Computed values

BaLa₂Hg₃ (space group P4/mmm) | r2SCAN+D3(BJ) | DOS within ~0.2 eV of E_F: 0.931 states/eV per atom
W2PtNi (space group Pmm2) | MACE-MPA-0 (machine-learned potential) (remark: without LO-TO splitting) | highest-frequency Γ mode without LO–TO splitting: 178 cm-1
PbSnSSe (space group R3m), P = 1.5 GPa | r2SCANh | calculated E_g: 0.31 eV
Na₆OPo₂ (space group P3̄m1) | r2SCAN meta-GGA | lowest ω_opt(Γ) (< 0 if imaginary): 56.08 cm-1 | relative permittivity ε_r (electronic contribution, averaged over directions): 5.121 | n_∞ (orientational average): 2.263
4H-gallium selenide, -1% [11̄00] uniaxial strain | r2SCAN+D3(BJ) (remark: without LO-TO splitting) | highest-frequency Γ mode without LO–TO splitting: 312 cm-1 [measured: unstrained GaSe (ε, P-6m2): highest zone-centre phonon 308 cm⁻¹ (298 K, A1' mode, Raman)]
LiTiPdTl (space group F4̄3m) | SCAN | formation energy from the elements: -0.44 eV atom⁻¹
Sr2MnSnO6 (space group I4/m), -2.4% biaxial strain in the (001) plane | r2SCAN meta-GGA | largest atomic spin magnetic moment: 2.590 μB | elastic strain energy: 14.58 meV per atom | half-trace of the in-plane stress tensor (compression negative): -8.307 GPa
TaCrN (space group P4/nmm), in the unit cell of ZrCrN | r2SCAN meta-GGA (remark: without LO-TO splitting) | highest-frequency Γ mode without LO–TO splitting: 546 cm-1
Nb₃VNi₄ (space group I4mm) | PET-OMat-S (machine-learned potential) | formation energy from the elements: -0.13 eV atom⁻¹
PtTe₃ (space group P4/mmm) | PET-OMAD-S (machine-learned potential) | formation energy from the elements: 0.06 eV atom⁻¹
RbIn₂BiI₆ (space group R3) | DFT (PBEsol) | lowest ω_opt(Γ) (< 0 if imaginary): 22.52 cm-1 | relative permittivity ε_r (electronic contribution, averaged over directions): 5.796 | n_∞ (orientational average): 2.408
KICl (space group Cm) | DFT (PBEsol) (remark: doubtful) | hole effective mass m_h* harmonically averaged over directions: 1.343 m_e
NiAu4Ag (space group P4/mmm) | r2SCAN meta-GGA | volume: 16.3 Å^3/atom
CdAs₂PbO₆ (space group R3) | DFT (PBEsol) | ε_s: 9.6
InGeS₃ (space group P3̄1m) | DFT-LDA | average electron effective mass: 0.23 m_e
AlBAs₂ (space group P4̄m2), +0.75% equibiaxial strain in (001) | r2SCAN+D3(BJ) | volume: 18.0 Å^3/atom
Ge₄SSe₃ (space group Pmmm) | r2SCAN meta-GGA | formation energy from the elements: -0.13 eV atom⁻¹
TeS2 (space group C2), +1.2% biaxial strain in the (100) plane | r2SCAN+D4 | elastic strain energy: 1.176 meV per atom | half-trace of the in-plane stress tensor (compression negative): 0.597 GPa
TiNi₂Al₉ (space group P1̄) | PET-OMat-S (machine-learned potential) | volume: 14.8 Å^3/atom
ZnCdBr₄ (space group P222₁) | PET-MAD-S 1.6 (machine-learned potential) | formation energy from the elements: -1.15 eV atom⁻¹
BeCd₃S₃Se (space group P3m1), P = 1 GPa | r2SCAN meta-GGA | ε_s: 10.1
AuAl (space group P2₁3) | HSE06 hybrid DFT (remark: without LO-TO splitting) | highest-frequency Γ mode without LO–TO splitting: 266 cm-1
GaBr2I (space group P-1) | PET-MAD-S 1.6+D3(BJ) (machine-learned potential) | lowest ω_opt(Γ) (< 0 if imaginary): 30.67 cm-1
SiGe (space group P3m1) | HSE06 hybrid DFT | calculated E_g: 0.96 eV [measured: Si0.5Ge0.5 (alloy, amorphous): optical gap 1.43 eV (film, hydrogenated a-Si,Ge:H, about 50 at.% Ge, magnetron sputtered, Tauc plot)]
VCrIr₃Fe₃ (space group P6̄m2) | DFT-LDA (remark: doubtful) | DOS within ~0.2 eV of E_F: 0.965 states/eV per atom | spin polarisation near the Fermi level: -16.61 % | largest atomic spin magnetic moment: 1.994 μB
CsKPb₂O₃ (space group C2) | MACE-MPA-0 (machine-learned potential) | formation energy from the elements: -1.35 eV atom⁻¹
Sr₄HfGe₃O₁₂ (space group P1̄) | evGW0@r2SCAN | calculated E_g: 4.79 eV
HgSnSbBi (space group R3m) | PBEsol+SOC | calculated E_g: 0.00 eV
Sr₄PbTeSe₄ (space group I4/m) | DFT (PBEsol) | formation energy from the elements: -1.70 eV atom⁻¹
ScPOTeSe₂ (space group P1) | DFT (PBEsol) | average electron effective mass: 0.84 m_e
Mg₂PtAg (space group P4/mmm) | DFT-LDA (remark: doubtful) | DOS within ~0.2 eV of E_F: 0.314 states/eV per atom
Ba₂ScAsO₆ (space group Fm3̄m) | MS2 | calculated minimum direct band gap: 3.338 eV